## corundum-type In2O3(0001)/Rh(001) interface
r2SCAN+rVV10 results
equilibrium interfacial distance d0: 1.96 angstrom